Within r²SCAN, an H on metal at an O vacancy holding one H (charge -1; with two electrons trapped on metals) in amorphous oxide of Ga and Zn in the atomic ratio 1:2 (remark: such values missed their lab check, which had only other elements; a learned potential made the glass; some sites may ionize in a larger cell; some sites include a lasting rearrangement of the glass; most sites are probably less stable than at charge +1) is found to have a mean abs(C_Q) of ²H over 3 sites coordinated by 1 Zn of 0.070 MHz and a mean abs(C_Q) of ²H over 9 sites coordinated by 2 Zn of 0.056 MHz.

An H on metal at interstitial H (charge -1) in amorphous 2:1:1 indium-gallium-zinc oxide was studied in LAK on r2SCAN geometries (remark: such values missed their lab check, which had only other elements; a learned potential made the glass; some sites aren't minima in HSE06; some sites include a lasting rearrangement of the glass; most sites probably have a lower form), where its mean abs(C_Q) for ²H over 32 sites equals 0.061 MHz, its smallest absolute ²H quadrupole coupling constant C_Q among 32 sites equals 0.032 MHz, its ²H nuclear quadrupole coupling constant C_Q (absolute value, maximum over 32 sites) equals 0.087 MHz, its 1σ width of the distribution of ²H quadrupolar coupling (C_Q) magnitudes over 32 sites equals 0.015 MHz, its mean abs(C_Q) of ²H over 4 sites coordinated by 1 In equals 0.059 MHz and its mean abs(C_Q) of ²H over 7 sites coordinated by 2 In equals 0.063 MHz.